First-principles data

- Ti on an Al site at the Σ7 (321)[1̄11] symmetric tilt grain boundary of CsCl-structured RuAl, most open Al substitutional site, solute coverage 1/1.00 nm⁻²: DFT (r2SCAN) (remark: not checked against measurements) segregation energy from a substitutional site in bulk RuAl (negative if bound) 0.04 eV